| formula | method | remark | valence-band edge of the film above that of the substrate [eV] | conduction-band edge of the film above that of the substrate [eV] |
|---|---|---|---|---|
| Pm-3m PbTiO3(100) on I41/a SrWO4(001) | r2SCAN+rVV10 with HSE06 band edges | - | 2.69 | -0.552 |
| CuSbS₂(001) with a LiBr(100) overlayer | r2SCAN+rVV10 with HSE06 band edges | - | -1.92 | 2.57 |
| RbSmS₂(0001) with a CsF(100) overlayer | r2SCAN+rVV10 with HSE06 band edges | 4f levels left out | -3.03 | 1.23 |
| SiC(110) (F4̄3m) with a CuAlSe₂(110) overlayer | r2SCAN+rVV10 with HSE06 band edges | - | 0.421 | 0.507 |
| GeSe(001) with a hexagonal BN(0001) overlayer, lattice match 2 | r2SCAN+rVV10 with HSE06 band edges | - | -2.10 | 2.09 |
| LaOF(101) with a rhombohedral MoS₂(0001) overlayer | r2SCAN+rVV10 with HSE06 band edges | - | 1.21 | -3.78 |
| InVO₄(011) with a BiO₂(100) overlayer | r2SCAN+rVV10 with HSE06 band edges | - | 2.00 | -0.334 |
| BeS(100) with a LiOH(001) overlayer | r2SCAN+rVV10 with HSE06 band edges | - | -3.95 | -1.84 |
| ZnP₂(001) with a BaTiF₆(101̄0) overlayer | r2SCAN+rVV10 with HSE06 band edges | - | -5.55 | -1.04 |
| P63mc BeO(11-20) on Pm-3m RbCaF3(100) | r2SCAN+rVV10 with HSE06 band edges | - | 2.54 | 3.41 |
| KCl(100) with a ferroelectric orthorhombic ZrO₂(100) overlayer | r2SCAN+rVV10 with HSE06 band edges | - | -0.0696 | -1.16 |
| Cs₂O(101̄4) with a rhombohedral CuAlO₂(011̄2) overlayer | r2SCAN+rVV10 with HSE06 band edges | - | -0.507 | 0.723 |
| Pm-3m SrTiO3(100) on R-3m CdCN2(01-12) | r2SCAN+rVV10 with HSE06 band edges | - | -0.648 | -0.910 |
| Pm-3m SrTiO3(100) on I4/mmm Sr2TiO4(001) | r2SCAN+rVV10 with HSE06 band edges | - | 0.320 | 0.121 |
| Fm-3m AgBr(100) on F-43m AlAs(100) | r2SCAN+rVV10 with HSE06 band edges | - | -1.67 | -1.71 |
| monoclinic ZrO₂(110) with a NaH(100) overlayer, lattice match 2 | r2SCAN+rVV10 with HSE06 band edges | - | 0.935 | 0.629 |